Cu at the Ni position in half-Heusler GdNiSb (1 in every 8 substituted) was studied in DFT-PBEsol (remark: doubtful), where its net spin magnetization integrated over the cell equals 55.89 μ_B and its maximum site-projected spin moment equals 6.801 μ_B.

The neutral H interstitial in tetragonal Ge₂Nb₅Sb [I4/mcm, tetragonal] (32-atom cell, chemical potentials of the pure elements) was studied in DFT-r2SCAN, where its E_form equals -0.45 eV.

Within MACE-MPA-0 (machine-learned potential), a neutral Zn antisite on the Mg site in cubic CuHfMgZn [F4̄3m, cubic] (32-atom cell, chemical potentials of the pure elements) is found to have an E_form of 0.12 eV.

The (100) surface of orthorhombic ordered Hg₀.₅Zn₀.₅Te [Pmn2₁, orthorhombic] (8.9 Å thick film) was studied in DFT-HSE06, where its calculated energy gap equals 1.82 eV.

Within DFT-r2SCAN, the (101) surface of tetragonal Co₃Rh₂ [I4/mmm, tetragonal] (10.3 Å thick film) is found to have a magnetization M of 1.49 μB per atom.

Within GAM, a sheet of In8Te5SeS2 (remark: doubtful: it includes the strain energy of another functional's geometry) is found to have a formation energy of -0.24 eV/atom.

The (010) surface of Cd3S2Se [Cc] (7.3 Å film) was studied in HSEsol, where its calculated lowest direct band-gap energy E_dir equals 2.371 eV.

Within HSE12s, the (101) surface of tetragonal LaNbO₄ (4.9 Å thick film) is found to have a CBM depth below vacuum of 2.01 eV.